r2SCAN on an unrelaxed geometry taken from a crystal predicts that gaseous Ni(thd)2(phen) (corresponding to the crystal of space group P-1 with a primitive cell of 2 formula units, using an ordered model of the disorder) has an energy difference E(S = 0) minus E(S = 1) of 169 kJ mol⁻¹.
r2SCAN on an unrelaxed geometry taken from a crystal gives gaseous Ni(C11H25NPS)2 (C11H25NPS has SMILES CC(C)N=P([S-])(C(C)(C)C)C(C)(C)C) (from the crystal with space group P21/c, 4 formula units per primitive cell) an energy difference E(S = 0) minus E(S = 1) of 113 kJ mol⁻¹.